Calculated properties

Q: What does DFT-r2SCAN give for diffusion of interstitial tin in GaP (path: the lowest for long-range travel, charge +2) (remark: not checked against measurements)?
A: The migration barrier is 1.29 eV.

Q: What does harmonic transition-state theory on optB88-vdW//rev-vdW-DF2 give for the reaction Rh(CH2CHCH2)3* → Rh(CH2CHCH2)2(CH2CHCH)* + H* on Rh(211) precovered with 11.2 H per nm² (1.78 nm² cell) (remark: the same calculation in rev-vdW-DF2 missed its lab check on clean surfaces' barriers; only an estimate, as no saddle converged; may be too fast, as any rise to the separated fragments isn't counted)?
A: The log10 of the forward rate constant in s⁻¹ (200 °C) is 12.7, the log10 of the forward rate constant in s⁻¹ (300 °C) is 12.8 and the log10 of the forward rate constant in s⁻¹ (400 °C) is 13.0.

Task: estimate the DD-r2SCAN result for Fe_Hf in zircon-type HfSiO4 (in its lowest form at each charge) (remark: not checked against measurements).
Answer: transition level above valence band (-1/-2) 4.97 eV, pressure coefficient of the transition level's height above the valence band (-1/-2) 44 meV/GPa and pressure coefficient of the transition level's depth below the conduction band (-1/-2) -20 meV/GPa

Task: estimate the HISS result for As on Al's site in wurtzite AlN in P63mc (net spin 0 μB at charge 0 and 1 μB at charge -1) (remark: one charge is never the lowest (negative U); such values missed their lab check).
Answer: vertical photoionization energy (electron release from charge -1) 3.23 eV and vertical emission energy if radiative (hole capture at charge -1) 3.39 eV

Task: estimate the rev-vdW-DF2 on r2SCAN+rVV10 geometries result for the reaction Zn-O + H2O → Zn-OH + H-O of one molecule with one Zn-O bond in vitreous ZnSnO3 (at one 2.06 Å bond picked as typical, with the attacked Zn bonded to 4 O, and the leaving O to 3 Zn and 1 Sn at angles of 86°, 109° and 118° to the bond) (remark: barely checked against measurements; a learned potential made the glass; other bonds change too; probably about 0.2 eV too low, to judge by coupled cluster on molecules; the search is unsure in glasses with a metal; includes the molecule's move from another atom, where it may react more easily).
Answer: activation barrier (from the molecule's lowest state beside the bond) 0.27 eV

Q: What does DFT-r2SCAN give for BP (F-43m) with Se on 1.56% of the P sites (6.7×10²⁰ cm⁻³) (periodic array of neutral dopants, at the undoped r2SCAN lattice, no spin-orbit coupling) (remark: the same calculation in HSE06 missed its lab check)?
A: The Fermi level above the valence band edge is 1.579 eV, the optical effective mass of the electrons is 0.385 m_e and the unscreened plasma energy is 1.55 eV.

Q: What does transition-state theory on r2SCAN+rVV10 give for a lone Sn ad-atom on Mo(211) (remark: this method missed its lab check on barriers; the slab's magnetism may be an artefact; the prefactor is assumed, and may be tenfold off)?
A: The rate per path of exchange with a surface atom (25 °C) is 6.5e-18 s⁻¹, the rate per path of exchange with a surface atom (100 °C) is 5.4e-12 s⁻¹, the rate per path of exchange with a surface atom (250 °C) is 3e-05 s⁻¹ and the rate per path of exchange with a surface atom (400 °C) is 0.17 s⁻¹.

Q: What does r2SCAN+rVV10 give for the reaction Ga(C2H5)3(g) → Ga(C2H5)2* + C2H5* (dissociative adsorption; Ga(C2H5)2 goes to the Si rest atom and C2H5 to the Si adatom) at an adatom and the nearest rest atom (bare Si and bare Si) on clean Si(111) 2×2 surface with Si adatoms (1.54 nm² cell)?
A: The length of the new Ga-Si bond in the product is 2.41 Å and the length of the new C-Si bond in the product is 1.89 Å.

Q: What does DFT-r2SCAN give for Ni on Al's site in RhAl in Pm-3m?
A: The Bader charge of Ni is 0.11 e, the magnetic moment of Ni is 0.72 μB, the relaxation volume is -2.1 Å³, the shortest Ni-Rh distance is 2.60 Å and the shortest Ni-Al distance is 2.93 Å.

Task: estimate the r2SCAN ΔSCF on HSE06 geometries result for a Ge atom (bonded to 1 Si at 2.40 Å and 2 Ge at 2.44 to 2.58 Å; 2.1 Å from the defect's centre; 6.4 Å into the Si0.5Ge0.5 from the interface) at a Si vacancy (charge 0; 4.9 Å into the Si0.5Ge0.5 from the interface) in a stack of Si0.5Ge0.5 biaxially strained to match the underlying Si(001) substrate (remark: atoms' shifts narrowly missed their lab check; one small model of the interface).
Answer: core-level Ge 2p binding-energy shift (relative to the same atom without the defect) -0.19 eV

Task: estimate the DFT-r2SCAN result for vacancy-assisted potassium migration in HfN in Fm-3m, #225 (on Hf's site, paired with a vacancy of Hf) (remark: not checked against measurements).
Answer: solute-vacancy binding energy (positive if they attract) 0.00 eV

Q: What does DLPNO-CCSD(T)/CBS//B3LYP-D4 plus ωB97M-V/SMD solvation give for the reaction of F⁻ with SiH3-SiH3 in water breaking the Si-Si bond (cluster model of Si) (4 further explicit waters, etchant at 1 mol/L, associative path) (remark: this method missed its lab check)?
A: The Gibbs energy of the reactant complex relative to the separated reactants (25 °C) is 29.7 kJ/mol, the Gibbs energy of the first transition state relative to the separated reactants (Si-F forms, 25 °C) is 71.3 kJ/mol, the Gibbs energy of the first intermediate relative to the separated reactants (adduct, 25 °C) is 59.2 kJ/mol, the Gibbs energy of the second intermediate relative to the separated reactants (with the bond broken and a new group on the center, 25 °C) is 85.4 kJ/mol, the Gibbs energy of the third intermediate relative to the separated reactants (with the bond broken and a new group on the center, 25 °C) is 86.9 kJ/mol and the Gibbs energy of the fourth transition state relative to the separated reactants (H transfer, 25 °C) is 88.7 kJ/mol.

Q: What does ωB97X-D3(BJ) give for the gas-phase protolysis Co(EtCp)2 + HCOOH → Co(EtCp)(HCOO) + EtCpH (EtCpH: 1-ethylcyclopentadiene)?
A: The H-C distance (new bond in the second product) is 1.11 Å and the H-C Mayer bond order (new bond in the second product) is 0.92.

Task: estimate the DD-r2SCAN result for Nb on Hf's site next to interstitial H in monoclinic HfO2 in P21/c (net spin 1 μB at charge +1 and 0 μB at charge 0, in a metastable form at charge +1) (remark: a lower electronic state was found; such values missed their lab check).
Answer: vertical photoionization energy (electron release from charge 0) 5.52 eV

Task: estimate the DFT-r2SCAN result for wurtzite AlN co-doped with Sr (4.17% of cation sites) and Si (4.17% of cation sites) (stress-free, one quasi-random Al44Sr2Si2N48 cell, uniform polarization reversal through the layered hexagonal structure) (remark: the same calculation in r2SCAN+rVV10 missed its lab check; real films switch at far lower fields).
Answer: intrinsic coercive field from the path's steepest slope (forward) 36.4 MV/cm and intrinsic coercive field from the path's steepest slope (backward) 37.1 MV/cm

Q: What does DFT-HSE06 give for Si on Ga's site with added H near the interface of Al2O3 on cation-terminated In0.5Ga0.5As(001) (3.7 Å into the In0.5Ga0.5As from interface 1, the upper cation-terminated (001) face of In0.5Ga0.5As against Al2O3) (remark: one site in one model; one charge is only metastable; the passivant doesn't stay bonded at the defect; includes a wider rearrangement of the stack; this method missed its lab check)?
A: The transition level above valence band of In0.5Ga0.5As (+2/+1) is 0.98 eV.

Task: estimate the HSE06 on r2SCAN geometries result for interstitially incorporated Ir in amorphous Zn2SiO4 (charge +3, Fermi level at mid-gap, mean over cells' lowest sites) (remark: not checked against measurements; a learned potential made the glass).
Answer: solution energy (against a free Ir atom) -4.61 eV

Task: estimate the LAK on r2SCAN geometries result for an In atom (bonded to 6 O at 2.06 to 2.26 Å) in non-crystalline In-Ga oxide of metal composition In:Ga = 2:1 (defect-free, quenched sample 3) (remark: such values missed their lab check, which had only other elements; a learned potential made the glass).
Answer: quadrupole coupling C_Q of ¹¹⁵In -186 MHz

Q: What does DFT-HSE06 give for the Ta_Hf-Y_Hf complex in HfZrO4 in Pc, #7 (polar orthorhombic phase, Hf and Zr in alternate (001) planes, charge +1, spin 1/2, about C1 symmetry, nucleus: Ta with 7 O at 1.93 to 2.20 Å, part of the defect, 4.32 Å from the atom with the most spin) (remark: transition-metal guests' couplings missed their lab check; a lower, rearranged state exists; the PAW potential made test molecules' isotropic parts too large; the isotropic part lacks core polarization; in a test radical the isotropic part was over 25% off the all-electron value)?
A: The isotropic ¹⁸¹Ta hyperfine coupling a is 0.40 MHz.

Q: What does DFT-PBEsol give for randomly placed Mg atoms on W sites in W in Im-3m (3.0 per 100 lattice sites)?
A: The typical distance from Mg to the nearest Mg is 5.35 Å, the typical distance from Mg to the nearest W is 2.75 Å and the typical distance from W to the nearest W is 2.70 Å.

Task: estimate the HSE06 on r2SCAN geometries result for a Ga atom (neighbours O at 1.85, 1.87 and 1.88 Å; H at 1.55 Å; nearest metal Ga at 2.95 Å; 1.55 Å from the defect) at an O vacancy holding two H (charge 0; as two H on metals; the missing O was bonded to 1 In, 2 Ga and 1 Zn; nearest metals Ga at 2.0 Å, Ga at 2.2 Å, In at 2.3 Å, Zn at 2.8 Å and Ga at 3.4 Å) in amorphous mixed oxide of indium, gallium and zinc in the atomic proportions 2:3:1 (remark: such values missed their lab check; a learned potential made the glass).
Answer: quadrupole coupling C_Q of ⁷¹Ga -19.4 MHz and field-gradient asymmetry η 0.75

Task: estimate the ωB97X-D3(BJ) result for the gas-phase silylation ReCl5 + Si2H6 → Re(SiH3)Cl4 + SiH3Cl.
Answer: Re-Cl distance (reacting bond in the first reactant) 2.29 Å, Re-Cl Mayer bond order (reacting bond in the first reactant) 1.04, Hirshfeld charge on the Re in the first reactant 0.46 e, Si-Si distance (reacting bond in the second reactant) 2.33 Å, Si-Si Mayer bond order (reacting bond in the second reactant) 0.95 and Hirshfeld charge on the Si at the reaction site in the second reactant 0.2 e

Q: What does r2SCAN+rVV10 give for MoCl5 on Ge(100)-(2×1) bearing an OH–H pair on every dimer in the same-side (non-alternating) arrangement along the row (coverage 0.78 per nm², intact) (remark: a bond of the surface opens)?
A: The net Bader charge on the adsorbate is -0.52 e, the vacuum level shift on adsorption is 1.16 eV and the magnitude of the adsorbate's Hirshfeld spin moment is 1.03 μB.

Q: What does TASK give for a Ge_Ga substituent at a Ga dangling-bond site with three N back-bonds near the SiO2/polar-GaN interfaces (0.6 Å into the GaN from interface 1, the Ga face, (0001), of GaN against SiO2) (remark: one site in one model; one charge is only metastable; the carrier is trapped on other atoms nearby; the same calculation in HSE06 missed its lab check)?
A: The transition level above valence band of GaN (-1/-2) is 3.72 eV.

Q: What does DFT-r2SCAN give for GaAlAs2 (P-4m2) with Si on 3.12% of the As sites (6.8×10²⁰ cm⁻³) (ordered alloy, periodic array of neutral dopants, at the undoped r2SCAN lattice, no spin-orbit coupling) (remark: the same calculation in HSE06 missed its lab check)?
A: The optical effective mass along c (undoped host with as many holes in rigid bands) is 0.482 m_e and the optical effective mass perpendicular to c (undoped host with as many holes in rigid bands) is 0.485 m_e.

Task: estimate the PW6B95-D3(BJ)//ωB97X-D3(BJ) result for the reactant complex of the gas-phase silylation CoCl2 + SiHCl3 → Co(SiCl3)Cl + HCl (quartet) (remark: not checked against measurements).
Answer: enthalpy at 298 K relative to the separated reactants -33.1 kJ/mol

Task: estimate the ωB97M-V/SMD//B3LYP-D4 result for the second transition state in the aqueous cleavage of the Ge-Si bond of Ge(SiH3)(OH)2-SiH3 (a cluster model of SiGe) by OH⁻ (4 further explicit waters, etchant at 1 mol/L, associative path; at this point: Ge-Si breaks).
Answer: Ge-Si Wiberg bond order (bond to the leaving group) 0.20, intrinsic atomic orbital charge on the central Ge 1.24 e and intrinsic atomic orbital charge on the leaving Si -0.26 e

Q: What does B2GP-PLYP-D3(BJ)//ωB97X-D3(BJ) give for gaseous SbH(NEtMe)2 (name: bis(ethylmethylamido)hydridoantimony) (remark: not checked against measurements; the ion is at best metastable)?
A: The adiabatic electron affinity is -0.01 eV and the anion vertical detachment energy is 1.14 eV.

Task: estimate the LDA on r2SCAN+rVV10 geometries result for Y_Hf–V_O pair at the 180° (110) DW in polar o-phase Hf0.5Zr0.5O2 (Pca2_1) (with the tetragonal pattern reversed and the polar layers in register, cations ordered in planes that alternate along c, charge +1, defect at (0, 0, 0) and (0.25, -0.25, 0.25) of the non-polar parent's cell, 3-fold O site, one defect per 74 Å² of wall) (remark: not checked against measurements; uncorrected for its images' field, which can attract the wall).
Answer: binding energy to the wall (positive if they attract) 0.914 eV and size of its energy difference between the two domains 0.000 eV

Task: estimate the DFT-HSE06 result for Mn_i in α-AlF3 in R-3c, #167 (remark: the guest may have taken a host atom's site).
Answer: distance from the Mn atom to its nearest neighbour, F (charge +4) 1.76 Å, distance from the Mn atom to its nearest neighbour, F (charge +3) 1.78 Å and distance from the Mn atom to its nearest neighbour, F (charge -1) 1.96 Å

Q: What does r2SCAN on HSE06 geometries give for the O_C-O_C complex in cubic diamond (C) (charge +1, spin 1/2, about Cs symmetry, nucleus: C with 4 C at 1.49 to 1.55 Å, 1.49 Å from the atom with the most spin)?
A: The net spin on the atom (in its Voronoi cell) is -0.010 electrons.

Q: What does r2SCAN-D4//ωB97X-D3(BJ) give for the homogeneous gas reaction IrH(PF3)4 + Cl → Ir(PF3)4 + HCl (abstraction by Cl) (remark: the same calculation in ωB97M-V missed its lab check on transition metals' reaction enthalpies; strong spin-orbit coupling is left out)?
A: The reaction enthalpy at 298 K is -94.2 kJ/mol.